Calculated properties

| Compound | Symmetry | Method | Formation energy referenced to the Pc phases of SnSiO4 and SnGeO4 [meV/atom] |
|---|---|---|---|
| Sn2SiGeO8 | P1 | r2SCAN | 2.349 |